Task: estimate the DFT (r2SCAN) result for In$_{12}$SbSn$_{3}$ (P4/mmm).
Answer: width of hyperbolic range 0.00 eV and mean interband ε2 from 800 to 2500 nm 67

Task: estimate the DFT (r2SCAN) result for RhAu2Sn4 (C2/m).
Answer: width of hyperbolic range 0.00 eV and mean interband ε2 from 800 to 2500 nm 46

Q: What does DFT (r2SCAN) give for In$_{2}$LaPd (Cmcm)?
A: The width of hyperbolic range is 0.00 eV and the mean interband ε2 from 800 to 2500 nm is 33.

Q: What does DFT (r2SCAN) give for Hf2TaFe (P4/mmm)?
A: The width of hyperbolic range is 0.00 eV and the mean interband ε2 from 800 to 2500 nm is 42.

Task: estimate the DFT (r2SCAN) result for La2Pd3Ga2 (Cmcm).
Answer: width of hyperbolic range 0.00 eV and mean interband ε2 from 800 to 2500 nm 39

Task: estimate the DFT (r2SCAN) result for AgMg$_{2}$Pt (Pmmm).
Answer: width of hyperbolic range 0.00 eV and mean interband ε2 from 800 to 2500 nm 29

Q: What does DFT (r2SCAN) give for FeMnZn (I4mm)?
A: The width of hyperbolic range is 0.00 eV and the mean interband ε2 from 800 to 2500 nm is 31.

Q: What does DFT (r2SCAN) give for Al$_{4}$BaGa$_{3}$ (P4/mmm)?
A: The width of hyperbolic range is 0.00 eV and the mean interband ε2 from 800 to 2500 nm is 40.

Q: What does r2SCAN+rVV10 give for Pd$_{4}$Sb$_{4}$Sr$_{3}$ (Immm)?
A: The width of hyperbolic range is 0.00 eV and the mean interband ε2 from 800 to 2500 nm is 19.

Task: estimate the DFT (r2SCAN) result for Au2Ga3Al (P-4m2).
Answer: width of hyperbolic range 0.00 eV and mean interband ε2 from 800 to 2500 nm 26

Q: What does DFT (r2SCAN) give for Ag$_{5}$CaLa$_{4}$ (P4/mmm)?
A: The width of hyperbolic range is 0.00 eV and the mean interband ε2 from 800 to 2500 nm is 29.

Task: estimate the DFT (r2SCAN) result for La2Mg3Rh2 (C2/m).
Answer: width of hyperbolic range 0.00 eV and mean interband ε2 from 800 to 2500 nm 36

Q: What does DFT (r2SCAN) give for Pd$_{4}$Zr$_{3}$ (R-3)?
A: The width of hyperbolic range is 0.00 eV and the mean interband ε2 from 800 to 2500 nm is 43.

Q: What does DFT (r2SCAN) give for Al$_{3}$GaLa (I4mm)?
A: The width of hyperbolic range is 0.00 eV and the mean interband ε2 from 800 to 2500 nm is 40.

Task: estimate the DFT (r2SCAN) result for Ti4NbSiSb2 (I4/mcm).
Answer: width of hyperbolic range 0.00 eV and mean interband ε2 from 800 to 2500 nm 40

Task: estimate the DFT (r2SCAN) result for Cu$_{2}$La$_{2}$Zn (C2/c).
Answer: width of hyperbolic range 0.00 eV and mean interband ε2 from 800 to 2500 nm 54